Task: estimate the PBEsol result for a neutral germanium-on-manganese antisite (next to 8 Mn and 4 Si) in Mn6GeSi [No. 123] (32-atom simulation cell, with respect to the elemental phases).
Answer: formation energy 0.10 eV

Task: estimate the PET-MAD-S 1.6+D3(BJ) (machine-learned potential) result for a neutral lattice vacancy (site 2 of 4) in selenium (Se) [No. 19] (32-atom simulation cell, with respect to the elemental phases).
Answer: formation energy 0.13 eV

Task: estimate the PET-OMat-S (machine-learned potential) result for a neutral palladium-site vacancy in RhPt3Pd3 [No. 148] (28-atom simulation cell, with respect to the elemental phases).
Answer: formation energy 1.09 eV

Task: estimate the PET-MAD-S 1.6 (machine-learned potential) result for a neutral zirconium-on-zinc antisite in Sc2ZrZn [No. 123] (32-atom simulation cell, with respect to the elemental phases).
Answer: formation energy 2.05 eV

Task: estimate the MS0 result for a neutral Sr vacancy (site 4 of 4) in Sr7In3O2 [P2/m] (24-atom cell, from the pure elements) (remark: doubtful: it includes the strain energy of another functional's geometry).
Answer: formation energy 1.12 eV

Task: estimate the HSE06 result for a neutral calcium-on-strontium antisite in SrCaCuGe2Si [No. 69] (24-atom simulation cell, with respect to the elemental phases) (remark: doubtful: it includes the strain energy of another functional's geometry).
Answer: formation energy 0.08 eV

Task: estimate the SevenNet-0 (machine-learned potential) result for a neutral molybdenum-site vacancy (site 1 of 2) in Mo2Ru3Co3 [No. 38] (32-atom simulation cell, with respect to the elemental phases).
Answer: formation energy 2.53 eV

Q: What does HSE06+D3(BJ) give for a neutral interstitial lithium atom in NaAgCl6 [No. 2] (32-atom simulation cell, with respect to the elemental phases) (remark: doubtful: it includes the strain energy of another functional's geometry)?
A: The formation energy is -3.53 eV.

Task: estimate the PBEsol result for a neutral titanium-site vacancy (15-fold site) in Ti3Fe [No. 63] (Fe-rich limit, 24-atom supercell).
Answer: formation energy 2.55 eV

Q: What does WC give for a neutral N vacancy (site 1 of 2) in Al2NP [P3m1] (32-atom cell, from the pure elements) (remark: doubtful: it includes the strain energy of another functional's geometry)?
A: The formation energy is 4.40 eV.

Q: What does optB88-vdW give for a neutral calcium-site vacancy in Ca2Ir4Ga3Al [No. 115] (30-atom simulation cell, with respect to the elemental phases) (remark: doubtful: it includes the strain energy of another functional's geometry)?
A: The formation energy is 3.96 eV.

Task: estimate the r2SCAN result for a neutral Ag-on-Pd antisite (site 4 of 4) in Pt2Pd9Ag [P4/mmm] (24-atom cell, from the pure elements).
Answer: formation energy -0.07 eV

Task: estimate the MACE-MPA-0 (machine-learned potential) result for a neutral carbon-site vacancy (site 1 of 6) in Al4HfZr2C6 [No. 160] (52-atom simulation cell, with respect to the elemental phases).
Answer: formation energy 0.84 eV

Task: estimate the PET-OMat-S (machine-learned potential) result for a neutral Al vacancy (site 1 of 3) in GaAl3B2P6 [C2] (36-atom cell, from the pure elements).
Answer: formation energy 3.48 eV

Task: estimate the LDA result for a neutral interstitial hydrogen atom in Rb3As2 [No. 15] (As-rich limit, 30-atom supercell) (remark: doubtful: it includes the strain energy of another functional's geometry).
Answer: formation energy -0.43 eV

Q: What does r²SCAN+SOC give for a neutral zinc-site vacancy (5-fold site) in Sr2PtZn3Ge4 [No. 115] (30-atom simulation cell, with respect to the elemental phases) (remark: doubtful: it includes the strain energy of another functional's geometry)?
A: The formation energy is 0.74 eV.

Q: What does PBEsol give for a neutral lanthanum-site vacancy in LaTa2Ir2 [No. 139] (25-atom simulation cell, with respect to the elemental phases)?
A: The formation energy is 4.17 eV.

Q: What does SevenNet-l3i5 (machine-learned potential) give for a neutral O vacancy (site 3 of 3) in Sr2ZrTaO6 [P-1] (30-atom cell, from the pure elements)?
A: The formation energy is 5.71 eV.

Task: estimate the r²SCAN+D3(BJ)-ATM result for a neutral aluminum-site vacancy (site 1 of 2) in ZnAl2SnO6 [No. 146] (40-atom simulation cell, with respect to the elemental phases).
Answer: formation energy 12.39 eV

Q: What does r2SCAN give for a neutral nitrogen-site vacancy (next to 2 Ga and 2 Zn) in ZnGa2SnN4 [No. 25] (32-atom simulation cell, with respect to the elemental phases)?
A: The formation energy is 2.59 eV.

Q: What does r2SCAN give for a neutral B vacancy in CaRu2BGe2 [P4/mmm] (24-atom cell, from the pure elements)?
A: The formation energy is -0.79 eV.

Q: What does r²SCAN+D3(BJ) give for a neutral tellurium-site vacancy (site 3 of 9) in InSb5Te9 [No. 1] (30-atom simulation cell, with respect to the elemental phases)?
A: The formation energy is 1.87 eV.

Q: What does HSE06 give for a neutral tungsten-site vacancy (site 3 of 3) in TaW3Se7Te [No. 156] (48-atom simulation cell, with respect to the elemental phases) (remark: doubtful: it includes the strain energy of another functional's geometry)?
A: The formation energy is 5.63 eV.

Task: estimate the r2SCAN result for a neutral Hf interstitial in Hf2ZrS4Se2 [P3m1] (36-atom cell, from the pure elements) (remark: doubtful: it includes the strain energy of another functional's geometry).
Answer: formation energy -1.44 eV

Q: What does PET-OMat-S (machine-learned potential) give for a neutral cadmium-site vacancy (next to 4 Te) in PbCd2STe2 [No. 156] (24-atom simulation cell, with respect to the elemental phases)?
A: The formation energy is 2.32 eV.

Task: estimate the PET-OMAD-S (machine-learned potential) result for a neutral tungsten-site vacancy (next to 3 Ti and 11 W) in TiW6 [No. 166] (Ti-rich limit, 28-atom supercell).
Answer: formation energy 4.42 eV

Task: estimate the PBEsol result for a neutral Sr-on-Ba antisite in Ba2SrV2O8 [R-3m] (26-atom cell, from the pure elements).
Answer: formation energy 0.16 eV

Q: What does PET-OMat-S (machine-learned potential) give for a neutral Cu vacancy (next to 8 Cu and 2 Si) in CaCu11Si [P-1] (26-atom cell, from the pure elements)?
A: The formation energy is 0.90 eV.

Task: estimate the optB86b-vdW result for a neutral S-on-Br antisite in a sheet of ZrSHBr (48-atom cell, from the pure elements) (remark: doubtful: it includes the strain energy of another functional's geometry).
Answer: formation energy 1.13 eV

Q: What does r2SCAN give for a neutral magnesium-on-nickel antisite in MgRh2Ni [No. 119] (32-atom simulation cell, with respect to the elemental phases)?
A: The formation energy is -0.15 eV.

Task: estimate the TPSS result for a neutral ruthenium-on-aluminum antisite (8-fold site) in RuFe2Al3 [No. 123] (24-atom simulation cell, with respect to the elemental phases) (remark: doubtful: it includes the strain energy of another functional's geometry).
Answer: formation energy 1.17 eV

Q: What does r2SCAN give for a neutral scandium-on-selenium antisite (5-fold site) in MgY3Sc3Se8 [No. 166] (30-atom simulation cell, with respect to the elemental phases)?
A: The formation energy is 4.15 eV.